{"compound": "CaPb2OsO6", "space_group": "P21/c", "method": "r²SCAN+rVV10", "volume [Å³ per atom]": 13.7}
{"compound": "BaCaSi2N4", "space_group": "P21", "method": "r2SCAN", "volume [Å³ per atom]": 14.2}
{"compound": "MnWB", "space_group": "P4/m", "method": "r2SCAN", "volume [Å³ per atom]": 11.1}
{"compound": "Sr₂AsF", "space_group": "Pmmn", "method": "r2SCAN", "volume [Å³ per atom]": 26.8}
{"compound": "RbLiOs2O6", "space_group": "P-31m", "method": "r2SCAN", "volume [Å³ per atom]": 15.6}
{"compound": "CrSiSe₃", "space_group": "R-3", "method": "r²SCAN+rVV10", "volume [Å³ per atom]": 22.0}
{"compound": "Ba2B6O11", "space_group": "Pnn2", "method": "r2SCAN", "volume [Å³ per atom]": 11.7}
{"compound": "ordered Na₁.₅Li₀.₅MnO₃", "space_group": "C2/m", "method": "r²SCAN+U", "volume [Å³ per atom]": 9.7}
{"compound": "U2Ru2Sn", "space_group": "P4/mbm", "method": "PBEsol", "volume [Å³ per atom]": 19.2}
{"compound": "Bi₅La₁₀I₂", "space_group": "Cm", "method": "r2SCAN", "volume [Å³ per atom]": 33.4}
{"compound": "RuSr₂H₄", "space_group": "I4/mmm", "method": "r²SCANh", "volume [Å³ per atom]": 14.9}
{"compound": "ZrNi₂Sb", "space_group": "P6₃/mmc", "method": "PBE", "volume [Å³ per atom]": 16.1}